Within HSE06@PBE, the (110) surface of In2Si2O7 (space group C2/m) (5.1 Å film) is found to have a calculated minimum vertical band gap of 4.246 eV.
The (100) surface of orthorhombic SnSiO4 (space group No. 31) (7.4 Å film) was studied in HSE06@PBE, where its calculated minimum vertical band gap equals 2.239 eV.
Within vdW-DF-cx, monoclinic HfZrS4 (hafnium zirconium sulfide) (space group No. 10) is found to have a calculated minimum vertical band gap of 0.834 eV.
Within HSE06@PBE, HfZrO4 (space group I-4m2) is found to have a calculated minimum vertical band gap of 6.242 eV.
The (010) surface of monoclinic BaSnS2 (barium tin sulfide) (space group No. 14) (6.0 Å film) was studied in HSE06@PBE, where its calculated minimum vertical band gap equals 2.693 eV. Measurements on bulk BaSnS2 (monoclinic, P21/c) find a band gap of 2.4 eV.
monoclinic AlNbO4 was studied in PBE0@PBE, where its calculated minimum vertical band gap equals 6.452 eV.
The (001) surface of tetragonal BaO2 (space group No. 139) (16.9 Å film) was studied in optB86b-vdW, where its calculated minimum vertical band gap equals 2.393 eV.
Within GGA-PBE, the (11-20) surface of rhombohedral Al5P3Sb2 (space group No. 160) (4.1 Å film) is found to have a calculated minimum vertical band gap of 1.913 eV.
A 2D sheet of rhombohedral GeSb2Se4 (space group No. 160) (1 layer) was studied in AM05 (remark: doubtful: the gap is so narrow that the bands may be crossed or inverted), where its calculated minimum vertical band gap equals 0.393 eV.
A (11-20)-cut slab of AlBN2 (about 7 Å thick (on the ordered crystal's own axes), with In for the outermost Al) was studied in PBE0@PBE, where its calculated minimum vertical band gap equals 2.664 eV.
Within GGA-PBE, a (100)-cut slab of ZrO2 (zirconium oxide) (about 8 Å thick, with S for the outermost O) is found to have a calculated minimum vertical band gap of 1.899 eV.
Within GGA-PBEsol, the (11-20) surface of Ge2SbAuTe5 (space group P3m1) (4.2 Å film) is found to have a calculated minimum vertical band gap of 0.471 eV.
Within DFT-LDA, the (001) surface of galena (PbS) (8.9 Å film) is found to have a calculated minimum vertical band gap of 0.834 eV. When bulk PbS (rocksalt, Fm-3m) is measured, the smallest direct gap is 0.41 eV (300 K, direct).
Within HSE06@PBE, a 2D sheet of tetragonal SiS2 (space group No. 137) (3 layers) is found to have a calculated minimum vertical band gap of 3.090 eV.
A sheet of Bi2InSbTe6 (space group Cm) (2 layers) was studied in HSE, where its calculated minimum vertical band gap equals 0.861 eV.
rhombohedral B2NP (space group No. 160) was studied in HSE06@PBE, where its calculated minimum vertical band gap equals 2.372 eV.